Relaxed structures from a DFT study of interstitial Li at the P core of the 90° Shockley partial in GaP (F-43m)

They can include metastable forms and reference structures, such as a clean host or a free molecule. Learned potentials proposed many of the starting structures, and made any amorphous part.

The defect in the dipole's cell (Ga288LiP288, net moment 1 μB), relaxed in r2SCAN:
577
Lattice="18.8726 -18.9398 0.0166 21.1277 18.9398 -0.0294 0 0 15.4207" pbc="T T T"
P 21.751 -13.014 0.007
Ga 17.309 -12.22 0.009
P 10.56 -9.858 0.019
P 17.278 -9.856 0.008
P 23.923 -9.838 0.003
Ga 19.51 -9.071 0.008
P 19.543 -6.709 0.01
P 26.161 -6.716 0.007
Ga 28.376 -5.956 0.022
Ga 8.267 -5.871 0.015
Ga 15.103 -5.9 0.002
Ga 21.771 -5.918 0.009
P 21.885 -3.556 0.012
P 28.435 -3.594 0.02
P 8.176 -3.512 0.011
P 15.226 -3.541 -0.001
Ga 3.656 -2.751 0.009
Ga 17.496 -2.759 0.006
Ga 24.111 -2.758 0.005
P 17.825 -0.409 0.007
P 24.436 -0.408 -0.006
Ga 1.054 0.4 0.009
Ga 7.592 0.394 0.047
Ga 20.054 0.399 -0.004
P 27.083 2.71 0.008
P 34.084 2.713 -0.001
P 20.33 2.756 0.005
P 13.812 2.885 -0.005
Ga 16.003 3.604 0.004
Ga 22.567 3.554 0.013
P 29.435 5.846 0.04
P 16.072 5.947 0.008
P 22.673 5.919 0.004
Ga 18.274 6.721 0.002
Ga 31.68 6.688 -0.001
P 11.668 9.051 -0.01
P 18.295 9.073 0.001
P 24.954 9.081 -0.001
Ga 13.876 9.811 0.024
Ga 20.5 9.871 -0.004
Ga 27.192 9.875 0.015
P 20.464 12.23 -0.014
P 27.165 12.24 -0.009
Ga 16.048 12.943 -0.011
Ga 22.676 13.025 -0.015
Ga 18.127 16.149 -0.026
P 3.3 -0.398 0.063
Ga 29.394 3.442 0.082
Ga 24.894 6.723 0.051
P 13.853 12.157 0.061
Ga 30.653 -2.896 0.199
Ga 13.386 0.587 0.235
P 31.249 -0.6 0.699
Ga 11.161 0.586 1.295
P 33.315 -0.601 1.62
P 11.772 -3.426 1.789
P 10.552 2.83 1.826
P 16.327 -16.169 1.928
Ga 18.544 -15.368 1.935
P 18.431 -13.011 1.933
P 25.042 -12.981 1.914
Ga 13.916 -12.252 1.936
Ga 20.65 -12.223 1.934
P 13.911 -9.866 1.932
P 20.615 -9.863 1.933
P 27.219 -9.86 1.918
Ga 16.158 -9.068 1.937
Ga 22.83 -9.068 1.934
Ga 29.44 -9.139 1.93
P 29.432 -6.806 1.936
P 16.195 -6.697 1.943
P 22.858 -6.711 1.934
P 9.451 -6.628 1.936
Ga 18.443 -5.916 1.94
Ga 25.076 -5.936 1.932
Ga 11.713 -5.811 1.873
P 18.564 -3.552 1.947
P 25.164 -3.575 1.93
P 4.826 -3.525 1.944
Ga 33.748 -2.92 1.917
Ga 20.81 -2.754 1.938
Ga 27.379 -2.818 1.939
Ga 14.124 -2.697 1.907
P 27.663 -0.455 1.874
P 21.096 -0.397 1.94
Ga 23.341 0.403 1.906
Ga 37.771 0.413 1.889
P 4.072 2.765 1.919
P 17.039 2.756 1.932
P 23.681 2.757 1.933
Ga 32.833 3.43 1.921
Ga 25.961 3.523 1.939
Ga 6.242 3.612 1.889
Ga 19.251 3.553 1.936
Ga 12.715 3.669 1.9
P 32.794 5.837 1.915
P 19.357 5.915 1.93
P 26.051 5.899 1.94
P 12.762 5.996 1.926
Ga 8.369 6.742 1.875
Ga 14.977 6.714 1.935
Ga 21.572 6.718 1.935
P 14.985 9.055 1.947
P 21.611 9.081 1.925
P 28.336 9.067 1.936
Ga 17.186 9.843 1.93
Ga 23.833 9.881 1.929
P 17.151 12.195 1.925
P 23.811 12.244 1.916
Ga 19.345 13.002 1.915
Ga 26.04 13.052 1.921
P 19.239 15.36 1.9
Ga 21.429 16.17 1.899
P 21.118 18.531 1.902
Ga 9.442 -9.022 1.95
Ga 31.627 -6.057 2.03
Ga 7.059 -2.68 1.977
P 14.633 -0.383 1.981
Ga 4.45 0.409 1.976
Ga 16.829 0.393 1.96
Ga 28.309 6.677 1.965
P 31.586 -3.718 2.149
P 6.735 -0.326 2.098
P 30.483 2.644 2.055
Ga 29.832 0.348 2.33
P 11.314 -0.348 3.522
P 36.604 -0.413 3.746
Ga 34.306 0.383 3.684
P 12.814 -6.631 3.833
Ga 10.758 -2.64 3.769
P 24.38 -0.409 3.843
Ga 1.079 0.406 3.837
Ga 26.594 0.371 3.767
P 34.051 2.735 3.823
P 13.741 2.764 3.817
P 7.281 2.889 3.837
Ga 36.3 3.552 3.817
Ga 9.478 3.658 3.771
P 9.466 5.996 3.797
Ga 31.679 6.68 3.849
P 20.458 12.216 3.842
P 27.22 12.295 3.842
Ga 22.668 13.015 3.84
P 22.556 15.373 3.828
Ga 18.125 16.17 3.814
P 19.652 -16.174 3.86
Ga 21.858 -15.376 3.866
P 15.071 -13.023 3.857
P 21.747 -13.02 3.861
Ga 17.307 -12.228 3.859
Ga 23.952 -12.228 3.856
P 10.56 -9.864 3.869
P 17.28 -9.864 3.86
P 23.91 -9.876 3.859
Ga 19.512 -9.076 3.86
Ga 26.119 -9.112 3.851
Ga 12.796 -9.022 3.852
P 26.118 -6.773 3.859
P 19.549 -6.714 3.861
Ga 28.338 -6.09 3.863
Ga 15.082 -5.873 3.868
Ga 21.775 -5.918 3.86
Ga 8.339 -5.765 3.869
P 28.326 -3.77 3.853
P 21.892 -3.557 3.86
P 34.843 -3.621 3.859
P 15.177 -3.504 3.879
P 8.359 -3.355 3.873
Ga 3.636 -2.76 3.861
Ga 24.118 -2.769 3.855
Ga 17.467 -2.742 3.873
P 3.304 -0.403 3.86
P 17.808 -0.393 3.93
Ga 13.524 0.386 3.891
Ga 20.054 0.402 3.892
P 27.069 2.71 3.881
P 20.34 2.76 3.863
Ga 15.948 3.54 3.853
Ga 22.578 3.56 3.857
P 16.044 5.9 3.86
P 22.69 5.928 3.856
P 29.427 5.855 3.911
Ga 11.671 6.744 3.852
Ga 18.253 6.692 3.856
Ga 24.927 6.723 3.856
P 18.284 9.05 3.853
P 11.665 9.078 3.858
P 24.975 9.096 3.85
Ga 13.885 9.8 3.88
Ga 20.491 9.857 3.851
Ga 27.216 9.909 3.853
P 13.87 12.135 3.914
Ga 16.048 12.961 3.856
Ga 29.396 3.46 3.974
Ga 30.445 -2.928 4.08
Ga 7.729 0.583 4.098
P 29.874 -0.618 4.615
Ga 9.947 0.578 5.165
P 27.812 -0.606 5.529
P 33.44 -0.465 5.657
Ga 37.732 0.401 5.689
P 10.52 2.824 5.682
Ga 8.373 6.734 5.74
P 19.237 15.371 5.746
P 21.121 18.542 5.727
P 16.303 -16.177 5.776
Ga 18.53 -15.38 5.785
P 18.422 -13.018 5.789
P 25.041 -12.98 5.797
Ga 13.952 -12.212 5.784
Ga 20.644 -12.23 5.79
P 20.609 -9.869 5.79
P 27.221 -9.861 5.779
P 13.929 -9.839 5.775
Ga 16.173 -9.058 5.785
Ga 22.824 -9.077 5.785
Ga 29.436 -9.119 5.804
Ga 9.443 -9.023 5.794
P 29.431 -6.782 5.812
P 16.21 -6.694 5.782
P 22.849 -6.721 5.79
P 9.45 -6.631 5.795
Ga 25.066 -5.961 5.789
Ga 18.456 -5.914 5.788
Ga 11.71 -5.814 5.779
P 4.803 -3.551 5.781
P 18.583 -3.554 5.787
P 25.138 -3.607 5.791
P 11.759 -3.425 5.779
Ga 27.35 -2.916 5.769
Ga 20.83 -2.756 5.791
Ga 33.735 -2.834 5.77
Ga 7.021 -2.694 5.781
Ga 14.082 -2.676 5.827
P 21.149 -0.402 5.801
Ga 4.295 0.401 5.819
Ga 16.669 0.402 5.847
Ga 23.381 0.409 5.788
P 4.066 2.768 5.782
P 17.018 2.755 5.79
P 23.677 2.765 5.788
Ga 19.242 3.545 5.785
Ga 25.94 3.543 5.778
Ga 32.922 3.538 5.791
Ga 6.245 3.613 5.787
Ga 12.722 3.576 5.752
P 12.75 5.931 5.766
P 19.351 5.91 5.785
P 26.046 5.914 5.783
P 32.847 5.909 5.771
Ga 14.961 6.688 5.788
Ga 21.569 6.711 5.778
Ga 28.297 6.708 5.804
P 14.981 9.034 5.802
P 21.608 9.073 5.778
P 28.331 9.087 5.786
Ga 17.183 9.827 5.779
Ga 23.83 9.87 5.772
P 17.156 12.179 5.772
P 23.803 12.231 5.767
Ga 19.345 13.008 5.766
Ga 26.029 13.033 5.763
Ga 21.43 16.179 5.751
Ga 31.638 -6.051 5.852
P 31.61 -3.711 5.921
P 6.482 -0.381 5.855
P 14.377 -0.325 5.949
P 30.687 2.697 5.907
Ga 31.298 0.393 6.179
P 9.794 -0.372 7.372
Ga 10.403 -2.663 7.617
P 36.746 -0.422 7.647
Ga 26.858 0.366 7.62
Ga 34.539 0.365 7.553
Ga 9.493 3.628 7.626
P 19.641 -16.175 7.716
Ga 21.847 -15.376 7.72
P 15.077 -13.012 7.714
P 21.751 -13.013 7.718
Ga 17.311 -12.219 7.719
Ga 23.948 -12.188 7.712
P 10.564 -9.852 7.724
P 17.28 -9.854 7.718
P 23.923 -9.838 7.714
Ga 19.513 -9.069 7.718
Ga 26.14 -9.069 7.706
Ga 12.81 -9.044 7.706
P 12.845 -6.668 7.687
P 19.549 -6.705 7.72
P 26.162 -6.715 7.718
Ga 28.38 -5.961 7.736
Ga 8.267 -5.87 7.722
Ga 15.106 -5.897 7.712
Ga 21.779 -5.915 7.72
P 34.843 -3.65 7.681
P 28.443 -3.594 7.733
P 8.176 -3.512 7.722
P 15.229 -3.538 7.71
P 21.903 -3.549 7.721
Ga 3.656 -2.75 7.719
Ga 17.5 -2.756 7.718
Ga 24.137 -2.76 7.72
P 17.832 -0.406 7.72
P 24.548 -0.41 7.651
Ga 1.052 0.401 7.719
Ga 20.064 0.399 7.71
P 27.119 2.723 7.672
P 34.084 2.712 7.698
P 7.333 2.777 7.694
P 20.332 2.758 7.715
P 13.81 2.886 7.706
Ga 16.001 3.607 7.716
Ga 22.57 3.556 7.708
Ga 36.309 3.563 7.689
P 16.071 5.949 7.719
P 22.673 5.92 7.713
P 29.443 5.865 7.718
P 9.462 5.969 7.663
Ga 11.672 6.713 7.692
Ga 18.272 6.723 7.711
Ga 24.895 6.723 7.673
Ga 31.69 6.697 7.697
P 11.667 9.051 7.704
P 18.294 9.075 7.712
P 24.955 9.081 7.709
Ga 13.879 9.801 7.729
Ga 20.499 9.872 7.703
Ga 27.192 9.877 7.707
P 20.463 12.231 7.696
P 27.165 12.242 7.7
Ga 16.049 12.941 7.694
Ga 22.676 13.027 7.693
P 22.568 15.385 7.682
Ga 18.129 16.149 7.676
P 3.299 -0.398 7.774
Ga 7.592 0.394 7.758
Ga 29.425 3.472 7.783
P 13.858 12.142 7.76
Ga 30.669 -2.907 7.906
Ga 13.382 0.588 7.948
P 31.284 -0.611 8.381
Ga 11.16 0.586 9.007
P 33.331 -0.609 9.325
P 11.774 -3.424 9.499
P 10.551 2.831 9.538
P 16.324 -16.17 9.637
Ga 18.543 -15.369 9.645
P 18.431 -13.011 9.644
P 25.042 -12.98 9.625
Ga 13.926 -12.246 9.644
Ga 20.65 -12.222 9.644
P 13.915 -9.861 9.641
P 20.618 -9.861 9.643
P 27.218 -9.858 9.63
Ga 16.162 -9.065 9.647
Ga 22.833 -9.065 9.645
Ga 29.437 -9.133 9.644
P 22.864 -6.707 9.646
P 9.454 -6.623 9.646
Ga 18.449 -5.913 9.65
Ga 25.083 -5.929 9.646
Ga 11.716 -5.808 9.582
P 25.186 -3.566 9.648
Ga 33.762 -2.93 9.62
Ga 20.825 -2.752 9.647
Ga 14.126 -2.695 9.616
P 21.148 -0.397 9.631
P 27.741 -0.449 9.613
Ga 23.419 0.388 9.594
Ga 37.758 0.41 9.593
P 23.686 2.75 9.63
P 4.072 2.765 9.63
P 17.04 2.759 9.642
Ga 32.849 3.434 9.627
Ga 25.961 3.474 9.604
Ga 6.242 3.613 9.6
Ga 19.252 3.555 9.644
Ga 12.713 3.671 9.612
P 32.804 5.841 9.615
P 19.355 5.917 9.64
P 26.042 5.905 9.611
P 12.762 5.997 9.638
Ga 8.368 6.744 9.587
Ga 14.977 6.715 9.646
Ga 21.568 6.722 9.637
Ga 28.342 6.716 9.623
P 21.609 9.083 9.635
P 28.339 9.089 9.641
Ga 17.184 9.845 9.64
Ga 23.829 9.884 9.631
P 17.148 12.197 9.635
P 23.81 12.246 9.625
Ga 19.343 13.004 9.624
Ga 26.039 13.051 9.63
P 19.235 15.362 9.608
Ga 21.426 16.171 9.608
P 21.109 18.532 9.609
Ga 9.452 -9.014 9.653
P 29.428 -6.798 9.656
P 16.2 -6.693 9.652
Ga 31.635 -6.08 9.727
P 4.825 -3.526 9.655
P 18.575 -3.548 9.655
Ga 27.409 -2.812 9.669
Ga 7.058 -2.68 9.688
P 14.634 -0.381 9.69
Ga 4.448 0.409 9.687
Ga 16.83 0.395 9.668
P 30.512 2.654 9.741
P 14.984 9.057 9.658
P 31.615 -3.755 9.832
P 6.734 -0.326 9.809
Ga 29.946 0.344 10.037
P 11.314 -0.348 11.233
Ga 34.301 0.375 11.405
P 12.817 -6.628 11.543
Ga 10.758 -2.64 11.479
P 36.602 -0.414 11.458
Ga 1.073 0.405 11.546
P 34.051 2.73 11.536
P 13.742 2.764 11.527
P 7.281 2.889 11.548
Ga 36.3 3.548 11.529
Ga 9.478 3.659 11.482
P 9.466 5.997 11.508
P 22.552 15.373 11.538
Ga 18.124 16.169 11.526
P 19.65 -16.173 11.571
Ga 21.857 -15.375 11.576
P 15.071 -13.025 11.568
P 21.748 -13.018 11.572
Ga 17.307 -12.228 11.57
Ga 23.953 -12.224 11.567
P 10.564 -9.854 11.58
P 17.281 -9.864 11.57
P 23.914 -9.871 11.57
Ga 19.513 -9.075 11.571
Ga 26.122 -9.1 11.563
Ga 12.805 -9.018 11.562
P 26.125 -6.759 11.575
P 19.552 -6.713 11.572
Ga 28.339 -6.046 11.582
Ga 15.086 -5.871 11.577
Ga 21.778 -5.916 11.572
Ga 8.34 -5.765 11.581
P 28.362 -3.725 11.59
P 21.9 -3.556 11.572
P 34.843 -3.622 11.574
P 15.18 -3.502 11.587
P 8.358 -3.355 11.583
Ga 3.633 -2.761 11.571
Ga 24.13 -2.77 11.578
Ga 17.472 -2.741 11.579
P 3.299 -0.403 11.57
P 17.822 -0.392 11.628
P 24.408 -0.411 11.557
Ga 26.655 0.292 11.564
Ga 13.525 0.386 11.6
Ga 20.075 0.398 11.583
P 27.086 2.676 11.6
P 20.345 2.758 11.567
Ga 15.949 3.543 11.564
Ga 22.585 3.551 11.564
Li 27.164 5.084 11.577
P 16.043 5.903 11.572
P 22.678 5.921 11.562
P 29.459 5.864 11.624
Ga 11.671 6.747 11.563
Ga 18.252 6.694 11.567
Ga 24.888 6.75 11.563
Ga 31.734 6.699 11.557
P 11.664 9.081 11.569
P 18.282 9.052 11.564
P 24.973 9.108 11.558
Ga 13.884 9.803 11.594
Ga 20.488 9.859 11.562
Ga 27.218 9.912 11.566
P 13.868 12.137 11.628
P 20.455 12.218 11.553
P 27.22 12.296 11.554
Ga 16.046 12.961 11.567
Ga 22.666 13.016 11.55
Ga 30.518 -2.91 11.745
Ga 29.467 3.416 11.695
Ga 7.729 0.583 11.808
P 30.072 -0.643 12.165
Ga 9.947 0.578 12.875
P 27.823 -0.522 13.402
P 33.482 -0.467 13.405
Ga 37.729 0.399 13.403
P 10.521 2.824 13.392
P 21.119 18.542 13.438
P 16.302 -16.178 13.489
Ga 18.529 -15.38 13.496
P 18.422 -13.019 13.5
P 25.041 -12.979 13.507
Ga 13.954 -12.215 13.497
Ga 20.644 -12.229 13.5
P 20.61 -9.868 13.501
P 27.222 -9.858 13.489
P 13.928 -9.842 13.487
Ga 16.172 -9.06 13.496
Ga 22.825 -9.072 13.496
Ga 29.435 -9.111 13.513
Ga 9.45 -9.02 13.512
P 29.431 -6.774 13.521
P 16.208 -6.696 13.492
P 22.853 -6.716 13.502
P 9.452 -6.629 13.506
Ga 18.454 -5.916 13.498
Ga 25.07 -5.941 13.502
Ga 11.711 -5.813 13.491
P 4.802 -3.552 13.491
P 18.579 -3.556 13.495
P 25.16 -3.59 13.511
P 11.76 -3.424 13.489
Ga 20.825 -2.759 13.498
Ga 27.363 -2.815 13.493
Ga 33.74 -2.834 13.492
Ga 7.02 -2.694 13.492
Ga 14.084 -2.676 13.536
P 21.137 -0.405 13.504
Ga 4.294 0.401 13.527
Ga 16.676 0.401 13.549
Ga 23.368 0.395 13.498
P 4.066 2.768 13.491
P 17.021 2.754 13.497
P 23.664 2.756 13.502
Ga 19.246 3.543 13.493
Ga 25.923 3.506 13.543
Ga 32.923 3.526 13.506
Ga 6.245 3.614 13.497
Ga 12.722 3.576 13.461
P 12.751 5.931 13.475
P 19.352 5.909 13.494
P 26.026 5.927 13.525
P 32.846 5.901 13.491
Ga 8.373 6.737 13.45
Ga 14.96 6.692 13.501
Ga 21.568 6.711 13.494
P 14.979 9.039 13.518
P 21.607 9.072 13.487
P 28.333 9.098 13.503
Ga 17.182 9.829 13.492
Ga 23.827 9.871 13.49
P 17.153 12.181 13.486
P 23.802 12.231 13.477
Ga 19.342 13.009 13.478
Ga 26.029 13.032 13.476
P 19.234 15.372 13.46
Ga 21.427 16.179 13.464
Ga 31.637 -6.038 13.569
P 31.612 -3.702 13.636
P 6.481 -0.382 13.565
P 30.692 2.672 13.638
Ga 28.325 6.731 13.567
P 14.382 -0.325 13.656
Ga 31.316 0.359 13.849
P 9.794 -0.372 15.082
Ga 10.403 -2.663 15.327
Ga 26.719 0.35 15.309
Ga 34.557 0.372 15.288
Ga 9.494 3.629 15.335
P 19.642 -16.175 15.426
Ga 21.847 -15.376 15.43
P 15.075 -13.012 15.428
Ga 23.948 -12.188 15.422
Ga 26.139 -9.068 15.416
Ga 12.806 -9.048 15.419
P 12.842 -6.672 15.398
P 34.84 -3.65 15.405
P 36.758 -0.422 15.372
P 7.333 2.777 15.403
Ga 36.309 3.564 15.403
P 9.463 5.97 15.372
Ga 11.673 6.713 15.4
P 22.568 15.384 15.393
